First-principles data

RbBrF (Fmmm)
functional: hybrid DFT (HSE06)
lattice parameter a: 4.085 Å
cell length c: 19.82 Å
calculated density: 3.704 g/cm3
avg. NN distance rNN: 2.542 Å
average distance from Br to its 2 nearest neighbors: 2.425 Å

FePt2Zn (P4/mmm), iron-site chromium, 1 in 8
functional: DFT (r2SCAN)
lattice parameter a: 2.803 Å
cell length c: 7.174 Å
mean dopant–neighbour distance over the 12 closest atoms: 2.735 Å
volume change per atom: 0.455 %

Gd2Ge2O7 (P1)
functional: DFT (PBEsol)
lattice parameter a: 6.745 Å
unit-cell parameter b: 6.754 Å
cell length c: 6.894 Å

Sc3Zr5N8 (R-3m), nitrogen-site arsenic (next to 3 Sc and 3 Zr), 1 in 16
functional: DFT (r2SCAN)
lattice parameter a: 6.521 Å
cell length c: 15.99 Å
mean dopant–neighbour distance over the 6 closest atoms: 2.475 Å
volume change per atom: 4.050 %

Pt5SSe5Te4 (P3m1)
functional: r2SCAN+D3(BJ)
lattice parameter a: 3.847 Å
cell length c: 25.86 Å

KCuHfS3 (Cmcm), hafnium-site titanium, 1 in 6
functional: DFT (r2SCAN)
lattice parameter a: 3.706 Å
unit-cell parameter b: 14.11 Å
cell length c: 9.713 Å
mean dopant–neighbour distance over the 6 closest atoms: 2.509 Å
volume change per atom: -0.913 %

Co4Pt3Pd (P4/mmm), cobalt-site gallium (next to 4 Co, 4 Pd and 4 Pt), 25% Ga
functional: DFT (PBEsol)
lattice parameter a: 2.706 Å
cell length c: 14.49 Å
mean dopant–neighbour distance over the 12 closest atoms: 2.669 Å
volume change per atom: 2.877 %

SrNi4O8 (R-3m), nickel-site cobalt (site 1 of 2), 25% Co
functional: DFT (PBEsol)
lattice parameter a: 5.608 Å
cell length c: 17.35 Å
mean dopant–neighbour distance over the 6 closest atoms: 1.875 Å
volume change per atom: -2.771 %

H2VSeO5 (P-1), selenium-site antimony, 1 in 4
functional: rVV10
lattice parameter a: 5.848 Å
unit-cell parameter b: 6.196 Å
cell length c: 6.383 Å
mean dopant–neighbour distance over the 3 closest atoms: 2.048 Å
volume change per atom: 0.797 %

Ti2Ni3Si4 (P-3m1)
functional: DFT (r2SCAN)
lattice parameter a: 3.808 Å
cell length c: 10.06 Å
calculated density: 5.047 g/cm3
avg. NN distance rNN: 2.318 Å
shortest interatomic distance: 2.275 Å

TiS3 (P21/m), titanium-site platinum, 1 in 8
functional: rVV10
lattice parameter a: 4.995 Å
unit-cell parameter b: 3.505 Å
cell length c: 8.967 Å
mean dopant–neighbour distance over the 8 closest atoms: 2.702 Å
volume change per atom: 2.440 %

Ti8CN4 (P-4m2)
functional: DFT (r2SCAN)
lattice parameter a: 4.199 Å
cell length c: 8.617 Å

Cs4CrSe4 (I-42m)
functional: hybrid DFT (HSE06)
lattice parameter a: 7.268 Å
cell length c: 14.20 Å
calculated density: 3.983 g/cm3
avg. NN distance rNN: 2.906 Å
average distance between each Se atom and its closest neighbour: 2.339 Å

IrRhNi2 (I-4m2), iridium-site palladium, 1 in 9
functional: DFT (r2SCAN)
lattice parameter a: 3.623 Å
cell length c: 7.476 Å
mean dopant–neighbour distance over the 12 closest atoms: 2.614 Å
volume change per atom: 0.201 %

LaPtGe3 (I4mm)
functional: DFT (r2SCAN)
lattice parameter a: 4.533 Å
cell length c: 9.883 Å
calculated density: 9.025 g/cm3
avg. NN distance rNN: 2.639 Å
shortest interatomic distance: 2.464 Å

MgIn2 (I4/mmm), magnesium-site cadmium, 1 in 9
functional: DFT (PBEsol)
lattice parameter a: 3.303 Å
cell length c: 13.00 Å
mean dopant–neighbour distance over the 12 closest atoms: 3.199 Å
volume change per atom: 0.198 %

Ti5Rh3 (P4/mmm)
functional: DFT (r2SCAN)
lattice parameter a: 3.071 Å
cell length c: 12.82 Å

Sr2MgIr4Ge3 (P-4m2)
functional: DFT (r2SCAN)
lattice parameter a: 4.229 Å
cell length c: 10.60 Å

In2Ga2SnO8 (C2/m)
functional: DFT (r2SCAN)
lattice parameter a: 11.66 Å
unit-cell parameter b: 3.165 Å
cell length c: 10.19 Å

Rh2Ni3, (001) film, about 13 Å thick ({110} on the underlying cubic axes)
functional: DFT (PBEsol)
lattice parameter a: 2.594 Å
unit-cell parameter b: 3.524 Å
avg. NN distance rNN: 2.485 Å
vertical height h between the lowest and highest atoms: 11.34 Å

Pb4SSeTe2 (P2/m)
functional: DFT (r2SCAN)
lattice parameter a: 7.713 Å
unit-cell parameter b: 4.460 Å
cell length c: 7.725 Å

Zn3In2Se6 (R3)
functional: DFT (PBEsol)
lattice parameter a: 6.928 Å
cell length c: 19.77 Å
calculated density: 5.454 g/cm3
avg. NN distance rNN: 2.464 Å
average distance from In to its 4 nearest neighbors: 2.595 Å

Ba2YMoO6 (Fm-3m), Sc substituting for Y, 1 in 4
functional: DFT (r2SCAN)
lattice parameter a: 8.341 Å
mean dopant–neighbour distance over the 6 closest atoms: 2.153 Å
volume change per atom: -1.795 %

In6Al2P5As3 (P1)
functional: DFT (r2SCAN)
lattice parameter a: 4.143 Å
unit-cell parameter b: 7.182 Å
cell length c: 14.40 Å

Heusler ScCu2Ga, scandium-site lutetium, 1 in 8
functional: DFT (r2SCAN)
lattice parameter a: 6.150 Å
mean dopant–neighbour distance over the 8 closest atoms: 2.718 Å
volume change per atom: 0.947 %

TiGe2 (P6222)
functional: DFT (r2SCAN)
lattice parameter a: 4.918 Å
cell length c: 6.781 Å
calculated density: 6.772 g/cm3
avg. NN distance rNN: 2.668 Å
shortest interatomic distance: 2.666 Å
experimental value: TiGe2 (TiSi2 type, Fddd): density = 6.69 g/cm³ (X-ray)

V2W (Fd-3m), Mn substituting for V, 1 in 16
functional: DFT (r2SCAN)
lattice parameter a: 6.942 Å
mean dopant–neighbour distance over the 6 closest atoms: 2.407 Å
volume change per atom: -0.849 %

ordered Sc0.75Al0.25N (Pmmm)
functional: DFT (r2SCAN)
lattice parameter a: 3.101 Å
unit-cell parameter b: 4.442 Å
cell length c: 6.199 Å

RhNiAuIn (F-43m), gold-site gallium, 1 in 8
functional: DFT (r2SCAN)
lattice parameter a: 6.244 Å
mean dopant–neighbour distance over the 8 closest atoms: 2.560 Å
volume change per atom: -0.715 %

Ag2CdSiS3Se (Cm), selenium-site iodine, 1 in 4
functional: DFT (r2SCAN)
lattice parameter a: 8.102 Å
unit-cell parameter b: 7.841 Å
cell length c: 7.060 Å
avg. dopant–NN distance: 2.846 Å
volume change per atom: 2.022 %

ordered Sn0.4Si0.6 (Cm), tin-site indium (site 1 of 4), 1 in 12
functional: DFT (r2SCAN)
lattice parameter a: 13.90 Å
unit-cell parameter b: 4.082 Å
cell length c: 10.27 Å
mean dopant–neighbour distance over the 4 closest atoms: 2.585 Å
volume change per atom: -0.191 %

Mo4S2Se3Te3 (P1), tellurium-site bromine (site 3 of 3), 1 in 6
functional: r2SCAN+D3(BJ)
lattice parameter a: 3.345 Å
unit-cell parameter b: 5.780 Å
cell length c: 13.78 Å
mean dopant–neighbour distance over the 3 closest atoms: 2.654 Å
volume change per atom: -0.799 %